First-principles data

The reaction MoO2Cl2 → MoO2Cl* + Cl* on bare β-Mo2N(001) (1.44 nm² cell, gas at 10 Pa) was studied in transition-state theory on rev-vdW-DF2//r²SCAN+rVV10 (remark: this method missed its lab check on sticking probabilities; its electronic state is in doubt; r2SCAN+rVV10's magnetism here may be an artefact; the slab has a lower form), where its Arrhenius parameter Ea for the rate constant from the adsorbed state at 250 °C equals 0.39 eV, its log k (base 10, k in s⁻¹) for the surface reaction from the adsorbed state at 250 °C equals 9.3, its lg(k_rev/s⁻¹), T = 250 °C equals 11.9 and its base-10 logarithm of the per-site forward rate in s⁻¹ at 250 °C, assuming no reverse reaction equals 4.2.

Within transition-state theory on rev-vdW-DF2//r²SCAN+rVV10, the reaction [C4H9S]* + Ru(tmm)(CO)3 → [C4H9S]Ru(tmm)(CO)2* + CO (Ru(tmm)(CO)3 = tricarbonyl(trimethylenemethane)ruthenium) at a full inhibitor layer of butanethiol (bound by BuSH + OH* → C4H9S* + H2O; 5.7 per nm²) on (0001) surface of wurtzite CoO bearing 5.7 bridging OH groups per square nanometre, representing cobalt native oxide (1.40 nm² cell, gas at 10 Pa) (remark: not checked against measurements; from a constrained structure, not a true saddle; this method nearly closes the oxide's gap; with estimated vibrations) is found to have an Arrhenius parameter Ea for the rate constant from the adsorbed state at 250 °C of 6.71 eV, a log k (base 10, k in s⁻¹) for the surface reaction from the adsorbed state at 250 °C of -51.6 and a log10 of the reactive sticking probability at 250 °C of -67.1.

The reaction Ru(EtCp)(NC4H4) → C11H12NRu* + H* (by C-H scission, on the surface's metal atoms; Ru(EtCp)(NC4H4) = (ethylcyclopentadienyl)(pyrrolyl)ruthenium) at a full inhibitor layer of acetic acid (bound by AcOH → C2H3O2* + ½ H2; 5.6 per nm²), less one molecule per cell, on clean TiN(100) (1.78 nm² cell, gas at 10 Pa) was studied in transition-state theory on r²SCAN+rVV10 (remark: not checked against measurements; from a constrained structure, not a true saddle; its electronic state is in doubt; with estimated vibrations), where its Arrhenius parameter Ea for the rate constant from the adsorbed state at 250 °C equals 1.69 eV, its log10(A / s⁻¹) for the reaction from the adsorbed state at 250 °C equals 13.1 and its log k (base 10, k in s⁻¹) for the surface reaction from the adsorbed state at 250 °C equals -3.2.

The reaction O-H* + RuCp2 → O-Ru(C5H5)* + CpH (RuCp2 = bis(cyclopentadienyl)ruthenium) on HfO2(-111) (monoclinic, hydroxylated, terminal OH 2.3/nm², bridging OH 2.3/nm²) (1.31 nm² cell, gas at 10 Pa) was studied in transition-state theory on optB88-vdW//r²SCAN+rVV10 (remark: r2SCAN+rVV10 missed its lab check on sticking probabilities; the reference surface relaxed to a lower form), where its Arrhenius parameter Ea for the rate constant from the adsorbed state at 250 °C equals 1.68 eV, its log k (base 10, k in s⁻¹) for the surface reaction from the adsorbed state at 250 °C equals -4.1, its lg(k_rev/s⁻¹), T = 250 °C equals 9.4 and its log10 of the reactive sticking probability at 250 °C equals -13.5.

The reaction Ru(PhEt)(Et-chd) → Ru(PhEt)* + Et-chd* (Ru(PhEt)(Et-chd) = (1-ethyl-1,4-cyclohexadiene)(ethylbenzene)ruthenium) on bare Cu(111) (1.48 nm² cell, gas at 10 Pa) was studied in transition-state theory on rev-vdW-DF2//r²SCAN+rVV10 (remark: this method missed its lab check on sticking probabilities; a higher saddle may lie on the way; its electronic state is in doubt; the path was followed in a higher electronic state; the saddle covers only part of the step; the saddle may be that of another motion), where its Arrhenius parameter Ea for the rate constant from the adsorbed state at 250 °C equals 1.12 eV, its log k (base 10, k in s⁻¹) for the surface reaction from the adsorbed state at 250 °C equals 3.7, its lg(k_rev/s⁻¹), T = 250 °C equals -2.1 and its base-10 logarithm of the per-site forward rate in s⁻¹ at 250 °C, assuming no reverse reaction equals -1.4.

Within transition-state theory on HSE06-D3(BJ)//r²SCAN+rVV10, the reaction MoCl5 → MoCl4(Cl)* + Cl* (in which the surface's Si-Cl bond parts, with what it took from the surface in brackets) on alpha-cristobalite SiO2(101) with a surface Cl concentration of 4.9 atoms nm⁻² (1.63 nm² cell, gas at 10 Pa) (remark: r2SCAN+rVV10 missed its lab check on sticking probabilities) is found to have an Arrhenius parameter Ea for the rate constant from the adsorbed state at 250 °C of 1.45 eV, a log k (base 10, k in s⁻¹) for the surface reaction from the adsorbed state at 250 °C of -2.3, a lg(k_rev/s⁻¹), T = 250 °C of -2.5 and a base-10 logarithm of the per-site forward rate in s⁻¹ at 250 °C, assuming no reverse reaction of -11.0.

Within transition-state theory on optB88-vdW//r²SCAN+rVV10, the reaction PH2(tBu) → PH(tBu)* + H* (PH2(tBu) = (tert-butyl)phosphine) on Si0.5Ge0.5(100)-(2×1), with one H on each dimer atom (1.22 nm² cell, gas at 10 Pa) (remark: r2SCAN+rVV10 missed its lab check on sticking probabilities; one random arrangement of the alloy) is found to have an Arrhenius parameter Ea for the rate constant from the adsorbed state at 250 °C of 0.81 eV, a log k (base 10, k in s⁻¹) for the surface reaction from the adsorbed state at 250 °C of 4.2, a lg(k_rev/s⁻¹), T = 250 °C of 4.4 and a base-10 logarithm of the per-site forward rate in s⁻¹ at 250 °C, assuming no reverse reaction of -4.1.

Within transition-state theory on optB88-vdW//r²SCAN+rVV10, the reaction Si(OH)(OtBu)3 → Si(OtBu)3* + OH* (Si(OH)(OtBu)3 = tris(tert-butoxy)(hydroxy)silane) at a full inhibitor layer of butanethiol (bound by BuSH → C4H9S* + ½ H2; 5.9 per nm²), less one molecule per cell, on bare Mo(110) (1.54 nm² cell, gas at 10 Pa) (remark: not checked against measurements; a structure isn't fully relaxed; a surface atom is drawn up, over an unknown barrier; from a constrained structure, not a true saddle; with estimated vibrations) is found to have an Arrhenius parameter Ea for the rate constant from the adsorbed state at 250 °C of 7.38 eV, a log k (base 10, k in s⁻¹) for the surface reaction from the adsorbed state at 250 °C of -58.9 and a log10 of the reactive sticking probability at 250 °C of -69.7.

The reaction CoCp2 → C10H9Co* + H* (by C-H scission; CoCp2 = bis(cyclopentadienyl)cobalt) at a full inhibitor layer of acetic acid (bound by AcOH → C2H3O2* + ½ H2; 6.8 per nm²) on clean (0001) facet of Co (1.47 nm² cell, gas at 10 Pa) was studied in transition-state theory on optB88-vdW//r²SCAN+rVV10 (remark: not checked against measurements; an unconfirmed saddle; its electronic state is in doubt; the inhibitors move aside, over an unknown barrier; with estimated vibrations), where its Arrhenius parameter Ea for the rate constant from the adsorbed state at 250 °C equals 2.52 eV, its log k (base 10, k in s⁻¹) for the surface reaction from the adsorbed state at 250 °C equals -13.1, its lg(k_rev/s⁻¹), T = 250 °C equals 6.5 and its log10 of the reactive sticking probability at 250 °C equals -26.5.

The reaction O-H* + MoCl5 → O-MoCl4* + HCl on (2×1)-reconstructed Si(100) with each dimer capped by one OH and one H (OH groups all on the same side of the row) (1.18 nm² cell, gas at 10 Pa) was studied in transition-state theory on optB88-vdW//r²SCAN+rVV10 (remark: r2SCAN+rVV10 missed its lab check on sticking probabilities; a lower, reacted state exists; includes a surface proton's move; other bonds change too), where its Arrhenius parameter Ea for the rate constant from the adsorbed state at 250 °C equals 0.70 eV and its log k (base 10, k in s⁻¹) for the surface reaction from the adsorbed state at 250 °C equals 7.9.

The reaction [C6H5N]H* + Hf(NMe2)4 → [C6H5N]Hf(NMe2)3* + HNMe2 (Hf(NMe2)4 = tetrakis(dimethylamido)hafnium) at a full inhibitor layer of aniline (bound by aniline → C6H6N* + ½ H2; 2.7 per nm²), less one molecule per cell, on clean (110) facet of W (1.48 nm² cell, gas at 10 Pa) was studied in transition-state theory on optB88-vdW//r²SCAN+rVV10 (remark: not checked against measurements; its electronic state is in doubt; with estimated vibrations), where its Arrhenius parameter Ea for the rate constant from the adsorbed state at 250 °C equals 0.43 eV, its log k (base 10, k in s⁻¹) for the surface reaction from the adsorbed state at 250 °C equals 4.4, its lg(k_rev/s⁻¹), T = 250 °C equals 7.2 and its log10 of the reactive sticking probability at 250 °C equals -4.5.

The reaction Ru(PhEt)* + H2 → Ru(PhEt)(H2) (which leaves the surface, with the co-reactant's H-H bond parted) on amorphous Si3N4 with 4.3 NH2 and 4.3 NH per nm², carrying the product of Ru(PhEt)(Et-chd) → Ru(PhEt)* + Et-chd (1.16 nm² cell, gas at 10 Pa) was studied in transition-state theory on ωB97M-V//r²SCAN+rVV10 (remark: not checked against measurements; a higher saddle may lie on the way; a lower path may exist; a spin crossing wasn't calculated; an upper limit; includes a rearrangement of the surface; its edge-sharing tetrahedra may be unusually reactive; its electronic state is in doubt; one patch of a glass that a learned potential made; the precursor's own reaction is doubtful; the reference surface relaxed to a lower form; the slab has a lower form; the surface rearranged as it relaxed), where its Arrhenius parameter Ea for the rate constant from the adsorbed state at 250 °C equals 0.65 eV and its log k (base 10, k in s⁻¹) for the surface reaction from the adsorbed state at 250 °C equals 4.5.

Within transition-state theory on optB88-vdW//r²SCAN+rVV10, the reaction C4H10O3P* + H2O → BuPO3H2 + OH* at a full inhibitor layer of butylphosphonic acid (bound by BuPO3H2 → PC4H10O3* + ½ H2; 5.2 per nm²) on clean c-TaN(100), distorted (1.54 nm² cell, gas at 10 Pa) (remark: r2SCAN+rVV10 missed its lab check on layers' densities and losses; the ideal slab's distortion is peculiar to this cell; the reference surface relaxed to a lower form) is found to have an Arrhenius parameter Ea for the rate constant from the adsorbed state at 250 °C of 0.37 eV, a log k (base 10, k in s⁻¹) for the surface reaction from the adsorbed state at 250 °C of 5.4 and a log10 of the reactive sticking probability at 250 °C of -21.1.

The reaction C4H11O3Si* + H2 → Si(nBu)(OH)3 + H* at a full inhibitor layer of butyltrihydroxysilane (bound by Si(nBu)(OH)3 → SiC4H11O3* + ½ H2; 5.1 per nm²) on clean (0001) facet of Ru (1.57 nm² cell, gas at 10 Pa) was studied in transition-state theory on rev-vdW-DF2//r²SCAN+rVV10 (remark: r2SCAN+rVV10 missed its lab check on layers' densities and losses), where its Arrhenius parameter Ea for the rate constant from the adsorbed state at 250 °C equals 0.61 eV, its log k (base 10, k in s⁻¹) for the surface reaction from the adsorbed state at 250 °C equals 7.0 and its log10 of the reactive sticking probability at 250 °C equals -8.2.

The reaction Ru(cymene)* + H2 → RuH(cymene)* + H* (with that H on an atom that held the fragment) on amorphous MoO3 with 4.1 OH per nm² (a model of molybdenum's native oxide), carrying the product of Ru(cymene)(chd) → Ru(cymene)* + chd (1.46 nm² cell, gas at 10 Pa) was studied in transition-state theory on HSE06-D3(BJ)//r²SCAN+rVV10 (remark: not checked against measurements; a lower path may exist; from a constrained structure, not a true saddle; includes a rearrangement of the surface; one patch of a glass that a learned potential made; the precursor's own reaction is doubtful; with estimated vibrations), where its Arrhenius parameter Ea for the rate constant from the adsorbed state at 250 °C equals 0.22 eV, its log k (base 10, k in s⁻¹) for the surface reaction from the adsorbed state at 250 °C equals 12.0 and its base-10 logarithm of the per-site forward rate in s⁻¹ at 250 °C, assuming no reverse reaction equals 5.2.

Within transition-state theory on rev-vdW-DF2//r²SCAN+rVV10, the reaction N-H* + Hf(NMe2)4 → N-Hf(NMe2)3* + HNMe2 (Hf(NMe2)4 = tetrakis(dimethylamido)hafnium) at a full inhibitor layer of (dimethylamino)trimethylsilane (bound by SiMe3(NMe2) + H* → SiC3H9* + C2H7N; 2.5 per nm²) on a-Si2N2O with mixed termination (1.7 NH2 + 3.4 OH + 3.4 NH per nm²) (1.18 nm² cell, gas at 10 Pa) (remark: not checked against measurements; its edge-sharing tetrahedra may be unusually reactive; one patch of a glass that a learned potential made; the slab has a lower form; with estimated vibrations) is found to have an Arrhenius parameter Ea for the rate constant from the adsorbed state at 250 °C of 2.17 eV, a log k (base 10, k in s⁻¹) for the surface reaction from the adsorbed state at 250 °C of -14.9, a lg(k_rev/s⁻¹), T = 250 °C of 9.8 and a log10 of the reactive sticking probability at 250 °C of -29.8.